HfMoS4 (hafnium molybdenum sulfide) (Pm, no. 6) by DFT (LDA) -> D(E) averaged from about 0.2 eV below to about 0.2 eV above EF 0.543 states/eV per atom
Ni2PtPd (C2/m) by DFT-PBEsol -> D(E) averaged from about 0.2 eV below to about 0.2 eV above EF 1.500 states/eV per atom, avg. Fermi velocity vF 2.577 10⁵ m/s, spin polarisation near the Fermi level -67.97 %, highest spin magnetic moment among all atomic sites 0.780 μ_B
SnReSSe3 (P3m1, no. 156), under biaxial strain of -3% in the (0001) plane, other dimensions fixed by PBE+D3(BJ) -> D(E) averaged from about 0.2 eV below to about 0.2 eV above EF 0.661 states/eV per atom, ΔE vs. the undeformed cell 19.78 meV/atom, average in-plane stress (σxx + σyy)/2 (tensile > 0) -4.715 GPa
ZrNb2CN2 (Immm, no. 71) by DFT (LDA) -> D(E) averaged from about 0.2 eV below to about 0.2 eV above EF 0.394 states/eV per atom
Co3NiSi4 (cobalt nickel silicide) (R3, no. 146), under uniaxial strain of -3% in the [1-100] direction by DFT-PBE -> D(E) averaged from about 0.2 eV below to about 0.2 eV above EF 0.406 states/eV per atom, ΔE vs. the undeformed cell 9.484 meV/atom, uniaxial stress (tension positive) -9.297 GPa
Ba2AgAuSb2 (barium silver gold antimonide) (P-6m2, no. 187), constrained to the Ba2AgAuBi2 lattice by DFT-PBE (remark: doubtful) -> D(E) averaged from about 0.2 eV below to about 0.2 eV above EF 0.029 states/eV per atom
LiAu2Sb2 (I4/mmm) by DFT (LDA) -> D(E) averaged from about 0.2 eV below to about 0.2 eV above EF 0.293 states/eV per atom
WHfS3Te (P3m1, no. 156), under an applied pressure of 1 GPa by DFT (LDA) -> D(E) averaged from about 0.2 eV below to about 0.2 eV above EF 0.426 states/eV per atom